Formula & Symmetry & System & Theory & Remark & Result \\
\hline
gaseous IrMe(CO)4 & - & name: tetracarbonyl(methyl)iridium & G0W0@ωB97X-D3(BJ)//ωB97X-D3(BJ) & not checked against measurements & BE of occupied level 1 (levels counted from the highest, degeneracies grouped) 8.9 eV; BE of occupied level 2 (levels counted from the highest, degeneracies grouped) 10.6 eV; BE of occupied level 3 (levels counted from the highest, degeneracies grouped) 10.6 eV; BE of occupied level 4 (levels counted from the highest, degeneracies grouped) 13.9 eV; BE of occupied level 5 (levels counted from the highest, degeneracies grouped) 15.9 eV; BE of occupied level 6 (levels counted from the highest, degeneracies grouped) 16.2 eV \\
H-doped stepped Ir(211) (one dopant atom on the Ir site 4.6 Å below the surface) & - & H at the vacancy edge, cost of creating the vacancy included & rev-vdW-DF2 & this method missed its lab check on pure metals & E$_f$(H_Ir) with μ_H = ½ E(H$_2$, g) and μ_Ir from bulk Ir 2.05 eV \\
amorphous In-Ga-Zn oxide (In:Ga:Zn = 1:1:2) & - & Ga atom (bonded to 4 O; 2.37 Å from the defect) at interstitial H (charge -1; as a hydroxyl; nearest metals Ga at 2.3 Å, Ga at 2.4 Å, In at 2.8 Å, In at 2.8 Å and Zn at 2.9 Å) & r2SCAN & such values missed their lab check; a learned potential made the glass; it may ionize in a larger cell; metals trap two of the electrons, and in HSE06 such forms are almost never as stable as charge +1; includes a lasting rearrangement of the glass; the sign means little, as η is near 1 & ⁷¹Ga QCC (C_Q) -11.5 MHz; η (EFG) 0.90 \\
an O vacancy with added H and F near the interface of amorphous SiO2 on amorphous InGaZnO4 & - & 3.3 Å into the amorphous InGaZnO4 from interface 1 & HSE06 & one site in one model & total spin magnetisation in charge state +2 0.00 μB \\
clean Ru(0001) & - & band of the C-C stretch of CH bonded to two C and Ru (mixed with the bend of CH bonded to two C and Ru; the 2nd highest in wavenumber of 5 such; 2 modes per cell) at the reacting site after the step RuCp2 → Ru(C5H5)* + C5H5*, A$_{cell}$ = 1.0 nm² & r2SCAN+rVV10 & the product may have lower forms & avg. bond length (stretching bonds) 1.455 Å; k$_∥$ (Cartesian, interatomic, along the bond) 22.9 eV/Å²; portion of the band attributable to the stated motion 61 % \\
amorphous InGaZnO_x (In/Ga/Zn molar ratio 2/1/1) & - & O atom (bonded to 2 In and 1 Zn; to 3 In and 1 Zn without the defect; 2.56 Å from the defect) at interstitial H (charge +1; as a hydroxyl; nearest metals Zn at 2.6 Å, In at 2.7 Å, In at 3.0 Å, In at 3.0 Å and In at 3.0 Å) & LAK on r2SCAN geometries & such values missed their lab check; a learned potential made the glass; includes a lasting rearrangement of the glass & oxygen-17 quadrupolar coupling C_Q -3.50 MHz \\
Mo & Im-3m & B-N pair (interstitial B and interstitial N), 108-site supercell, 2.86 Å apart, sharing 2 host neighbours, B beside 6 Mo, N beside 6 Mo & r2SCAN & not checked against measurements; the interaction reaches far, so further shells and periodic images may matter & pair binding energy (positive when binding is favorable) 0.390 eV \\
amorphous In-Zn oxide (In:Zn = 1:3) & - & Zn atom (bonded to 4 O; 3.42 Å from the defect) at an O vacancy with one H 2.4 Å away (charge -1; as H on metal; the missing O was bonded to 1 In and 3 Zn; the metals nearest to the vacant site are In at 1.7 Å, Zn at 1.8 Å, Zn at 2.0 Å, Zn at 2.3 Å and In at 3.3 Å) & HSE06 on r2SCAN geometries & such values missed their lab check; a learned potential made the glass; it may ionize in a larger cell; metals trap two of the electrons, and in HSE06 such forms are almost never as stable as charge +1; the sign means little, as η is near 1 & ⁶⁷Zn NMR quadrupolar coupling parameter C_Q -10.2 MHz \\
CW & P$\bar{6}$m2 & Ta in an interstitial position & PBEsol on r2SCAN geometries & not checked against measurements; it pushes an atom of W off its site & dissolution energy of Ta, referenced to bulk Ta 11.07 eV \\
wurtzite AlN & - & B dopant on an Al site neighboring a Zr dopant on an Al site, charge 0, spin 1/2, about C1 symmetry, nucleus: Al with 4 N at 1.87 to 1.91 Å, 3.03 Å from the atom with the most spin & r2SCAN on HSE06 geometries & - & ²⁷Al quadrupolar coupling constant -2.93 MHz; Voronoi spin population of the atom 0.013 electrons \\
amorphous In-Zn oxide (In:Zn = 1:2) & - & H atom (neighbours Zn at 1.64 Å (which has 3 O), Zn at 1.73 Å (3 O); nearest O at 2.58 and 2.68 Å) at an O vacancy with one H 3.9 Å away (charge 0; as H on metal; the missing O was bonded to 1 In and 3 Zn; the metals nearest to the vacant site are In at 1.9 Å, Zn at 1.9 Å, In at 2.4 Å, In at 2.6 Å and Zn at 3.2 Å) & r2SCAN & a learned potential made the glass; it may ionize in a larger cell; this form is never the stable one in HSE06 & site-projected s spin magnetisation (PAW sphere) 0.003 electrons \\
clean amorphous Al$_2$O$_3$ surface & - & C atom (bonded to 3 H and C) of intact adsorbed EtSH, adsorbed at an areal density of 0.90/nm² & r2SCAN ΔSCF on r2SCAN+rVV10 geometries & its lab check passed, but had no case like this; one small patch, and a learned potential made the glass; at best metastable, as a reacted form is lower & binding energy E$_b$ of the carbon 1s level with respect to the vacuum level of the surface without adsorbates (calibrated to one measured line) 290.98 eV \\
AlI$_3$* + CuCl* → AlClI$_3$* + Cu* reaction on η2-phase CuAl(001) (Al/Cu-terminated, b < c < a) & - & - & r2SCAN+rVV10//rev-vdW-DF2 & this method puts whole depositions too far uphill & reaction energy for separately adsorbed reactants and products 0.49 eV \\
CoSi2 & Fm-3m & cleavage through a sheet of In on Si sites in the (111) plane, fluorite-type structure, 2.05 In per nm² or 1 per 4 primitive cells of the plane, neutral cell, cut between atomic planes 1.53 Å apart, with Si outermost on both sides & r2SCAN & - & unrelaxed cleavage energy at full separation 3.138 J/m² \\
exchange reaction NiHCl(g) + AlH$_3$(g) → NiH$_2$(g) + AlH$_2$Cl(g) & - & - & r2SCAN-D4//ωB97X-D3(BJ) & not checked against measurements; a ground state's spin is unsure & ΔH$_{rxn}$ at 298 K -18.5 kJ mol⁻¹ \\
C at the Σ3 (112)[1-10] symmetric tilt grain boundary in bcc W & - & one solute atom per 0.74 nm² & r2SCAN & only its sign was checked against measurements & Rice-Wang change in work of separation per solute atom, solute left in its as-cleaved position (negative if embrittling) -0.24 eV; change in work of separation per unit area (solute left in its as-cleaved position) -0.05 J/m² \\